Computed values

At the SCAN level, Mg3Cd in Pm-3m (+2.4% uniaxial strain along [001]) shows a DOS near E_F (about ±0.2 eV) of 0.390 states/eV per atom and a mean carrier speed at the Fermi energy of 10.52 10⁵ m/s.
According to PBEsol, Co2P in Fm-3m (+0.75% equibiaxial strain in (001)) has a DOS near E_F (about ±0.2 eV) of 0.528 states/eV per atom, a mean carrier speed at the Fermi energy of 4.845 10⁵ m/s, a ΔE vs. the undeformed cell of 2.014 meV per atom and an average in-plane normal stress (+ tensile, − compressive) of 3.819 GPa.
According to RPBE, CrTiZrN3 in P3m1 has a DOS near E_F (about ±0.2 eV) of 0.399 states/eV per atom, a spin polarisation of the electronic states near the Fermi level of 4.08 % and a largest single-site spin moment (m_max) of 2.037 μ_B.
At the rSCAN level, CdSiSe2 in P-6m2 shows a DOS near E_F (about ±0.2 eV) of 0.222 states/eV per atom.
According to PBE, Sc2AlGaP4 in P4/mmm has a DOS near E_F (about ±0.2 eV) of 0.270 states/eV per atom.
According to rSCAN, CrSb in P63/mmc (using the CrAs cell parameters) has a DOS near E_F (about ±0.2 eV) of 0.442 states/eV per atom, a mean carrier speed at the Fermi energy of 5.251 10⁵ m/s, a spin polarisation of the electronic states near the Fermi level of 10.49 % and a largest single-site spin moment (m_max) of 2.458 μ_B. As measured, unstrained CrSb (hexagonal, P63/mmc) has an ordered moment of 2.7 μB (for Cr, neutron diffraction).
At the rVV10 level, Cu2Bi2SbNCl2 in R3m (under an applied pressure of 1.5 GPa) shows a DOS near E_F (about ±0.2 eV) of 0.503 states/eV per atom.
According to PW91, SnSi4 in C2/m (using the GeSi4 cell parameters) has a DOS near E_F (about ±0.2 eV) of 0.091 states/eV per atom.
At the PBEsol level, TaW3 in Pm-3n ((110) in-plane biaxial strain of +2%, no out-of-plane cell relaxation) shows a DOS near E_F (about ±0.2 eV) of 0.703 states/eV per atom, a ΔE vs. the undeformed cell of 24.46 meV per atom and an average in-plane normal stress (+ tensile, − compressive) of 11.54 GPa.
According to GFN1-xTB (tight binding), WSi4C5 in R3m has a DOS near E_F (about ±0.2 eV) of 0.191 states/eV per atom.
At the PBEsol level, LaInGa in P-6m2 ((10-10) in-plane biaxial strain of +1.5%, no out-of-plane cell relaxation) shows a DOS near E_F (about ±0.2 eV) of 0.557 states/eV per atom, a mean carrier speed at the Fermi energy of 4.956 10⁵ m/s, a ΔE vs. the undeformed cell of 4.817 meV per atom and an average in-plane normal stress (+ tensile, − compressive) of 2.096 GPa.
According to revPBE, LaNi2Ge2 in I4/mmm (under an applied pressure of 8 GPa) has a DOS near E_F (about ±0.2 eV) of 0.751 states/eV per atom.
At the TPSS level, rock-salt ScN (-3.6% strain along [110], no Poisson relaxation) shows a DOS near E_F (about ±0.2 eV) of 0.026 states/eV per atom.
According to PBEsol, PtCoGeSi in Pmc21 has a DOS near E_F (about ±0.2 eV) of 0.248 states/eV per atom.
According to LDA, LuRu3B2 in P6/mmm ((0001) in-plane biaxial strain of +3%, no out-of-plane cell relaxation) has a DOS near E_F (about ±0.2 eV) of 0.682 states/eV per atom.
At the PBE level, Hf2Ta2NbC5 in R-3m (-1% equibiaxial strain in (0001)) shows a DOS near E_F (about ±0.2 eV) of 0.260 states/eV per atom, a ΔE vs. the undeformed cell of 4.436 meV per atom and an average in-plane normal stress (+ tensile, − compressive) of -6.282 GPa.
According to AM05, TiVC2 in P4/mmm (on the lattice of TiNbC2) has a DOS near E_F (about ±0.2 eV) of 0.510 states/eV per atom and a mean carrier speed at the Fermi energy of 3.758 10⁵ m/s.
At the PBEsol level, Nb2CoCuSn2 in P3m1 shows a DOS near E_F (about ±0.2 eV) of 0.795 states/eV per atom.
At the rev-vdW-DF2 level, NbMoO5 in Amm2 (under an applied pressure of 8 GPa) shows a DOS near E_F (about ±0.2 eV) of 0.295 states/eV per atom, a spin polarisation of the electronic states near the Fermi level of 8.89 % and a largest single-site spin moment (m_max) of 0.452 μ_B.
According to rSCAN, Nb5C2N3 in R-3m (+2.4% equibiaxial strain in (0001)) has a DOS near E_F (about ±0.2 eV) of 0.430 states/eV per atom.
According to WC, GaSb in R-3m (remark: doubtful) has a DOS near E_F (about ±0.2 eV) of 0.043 states/eV per atom.
At the revPBE level, WNb3 in P4/mmm (-0.8% equibiaxial strain in (100)) shows a DOS near E_F (about ±0.2 eV) of 1.150 states/eV per atom, a ΔE vs. the undeformed cell of 1.202 meV per atom and an average in-plane normal stress (+ tensile, − compressive) of -1.620 GPa.
At the r2SCAN level, NiSi2 in Fm-3m shows a DOS near E_F (about ±0.2 eV) of 0.276 states/eV per atom and a mean carrier speed at the Fermi energy of 6.867 10⁵ m/s.
According to PBEsol, W4MoC5 in Cm (-3% strain applied along the [010] axis) has a DOS near E_F (about ±0.2 eV) of 0.157 states/eV per atom, a ΔE vs. the undeformed cell of 20.64 meV per atom and a uniaxial stress (tension positive) of -20.86 GPa.